First-principles data

Si(100)-(2×1), with one H on each dimer atom, one impact of a neutral 25 eV He atom, incident along the normal, on a line that passes 1.92 Å from Si 1.2 Å below the top and 0.14 Å from Si 2.5 Å below the top, slab at 0 K, depths below the host's highest atom, negative above it | r2SCAN molecular dynamics (remark: the pseudopotentials make the closest collision's repulsion too low; one trajectory, not a mean) | kinetic energy of the target slab 76.1 fs into the simulation 1.26 eV